DFT results

interface between Sc2Pt and InGaP2(110); r2SCAN; interfacial energy -0.55 J/m^2
Si→Sn substitution at the TiSi(001)/Si(111) junction interface, 0.49·10¹⁴ at./cm²; r2SCAN (remark: an idealized interface; this method failed its lab check); ΔΦ_Bn (doped − undoped) -0.01 eV